Simulation summary

| formula | symmetry | system | functional | remark | result |
|---|---|---|---|---|---|
| Cu3VS4 | I-42m | neutral V vacancy, 32-atom cell | DFT-PBEsol | doubtful | net spin moment of the cell 0.369 μB; largest spin moment on one atom 0.018 μB |
| InAl7P2As6 | R3m | Sn substituting for P (next to 3 Al and 1 In), 1 in 6 | DFT-r2SCAN | - | calculated widest gap near the Fermi level 1.368 eV; calculated gap between filled and empty levels 0.000 eV |
| H2S2Sr | P-3m1, No. 164 | neutral Va_H center, 45 atoms per supercell | SCAN+rVV10 | - | net spin moment of the cell 0.999 μB |
| Hf3SSe3Te2 | P3m1, No. 156 | Sb_S center, 1/4 substitution | HSE06+D3(BJ) | - | substitution energy 3.14 eV |
| AgCuMg3Y3Zn | P3, No. 143 | In_Zn center, 1/6 substitution | r2SCAN+SOC | - | density of states within about 0.4 eV of the Fermi level 0.765 states/eV per atom |
| Nb3Si2 | P4/mbm | - | WC | - | density of states within about 0.4 eV of the Fermi level 0.602 states/eV per atom |
| InN3Sc2 | P4/nmm, No. 129 | (001) surface, film 13.6 angstroms in thickness | DFT-HSE06 | - | calculated band gap 1.05 eV |
| scandium sesquitelluride | R-3c, No. 167 | (10-11) surface, film 8.9 angstroms in thickness | PET-OMat-S (machine-learned potential) | - | surface energy 0.57 J/m2 |
| MoV8 | I4/mmm, No. 139 | (100) surface, film 4.5 angstroms in thickness | HISS | - | density of states within about 0.2 eV of the Fermi level 0.656 states/eV per atom |
| Nb2Se3Te | P-6m2, No. 187 | - | DFT-r2SCAN | - | density of states within about 0.4 eV of the Fermi level 0.770 states/eV per atom |
| C4CrTi3 | R-3m, No. 166 | neutral Va_C center (next to 3 Cr and 3 Ti), 32-atom supercell, referenced to the pure elements | DFT-HSE06 | doubtful: it includes the strain energy of another functional's geometry | defect formation energy -0.11 eV |
| Co3MnSe4 | P-43m, No. 215 | Fe_Mn center, 1/4 substitution | DFT-HSE06 | doubtful | net spin moment of the cell 21 μB |
| 4H-ZnS | P63mc | Sc substituting for Zn (site 2 of 2), 1 in 16 | DFT-HSE06 | doubtful: it includes the strain energy of another functional's geometry | substitution energy -0.25 eV |
| MoN3Ta2 | P-62m, No. 189 | neutral Ta_Mo center, 36-atom supercell, referenced to the pure elements | DFT-r2SCAN | - | defect formation energy -2.22 eV |
| HgS2TeZn2 | P3m1, No. 156 | P_Te center (next to 4 Zn), 1/8 substitution | DFT (LDA) | doubtful | net spin moment of the cell 0.000 μB; largest spin moment on one atom 0.000 μB |
| AuTi4Zn | P4/mmm, No. 123 | - | DFT-PBEsol | - | lowest optical phonon at the zone centre (negative if imaginary) 82.91 cm⁻¹ |